First-principles data

- Ni2Al3 (P-3m1), I migration by the interstitial mechanism, at rest I takes a site of Al and pushes that atom out: r2SCAN+rVV10 on rescaled r2SCAN geometries (remark: not checked against measurements; the lowest interstitial has a host atom off its site, which may take a high barrier to reach; in the undisturbed crystal it would dissolve less, bind to vacancies much more strongly and perhaps move faster; reaching this path from the most stable site may cost more) migration energy Em along [001] excluding zero-point energy 1.53 eV, migration energy Em along [001] including r2SCAN ZPE 1.52 eV